Simulation summary

Crystal & Symmetry & Case & Method & Result \\
\hline
hafnium disulphide (HfS₂) & R3̄m & 2D sheet, 3 ML & MGGAC & electron affinity 5.3 eV \\
Co2Ag3Al3 & Cm & (010) surface, 7.2 Å film & HSE03 & DOS near EF (about ±0.2 eV) 0.290 states/eV per atom; spin polarisation in the vicinity of the Fermi level -2.66 %; largest atomic spin magnetic moment 1.994 μ_B \\